DFT results

[transition-state theory on optB88-vdW//r2SCAN+rVV10] OCH₃-terminated α-cristobalite SiO₂(101) (4.9 OCH₃/nm²), reaction OMe* + SiMe3(NMe2) → NMe2* + SiMe3(OMe) (SiMe3(NMe2) = (dimethylamino)trimethylsilane), 1.63 nm² supercell, gas pressure 10 Pa (remark: not checked against measurements; a lower, reacted state exists): log10 of the desorption rate constant of the gaseous product in s⁻¹ at 250 °C = 12.9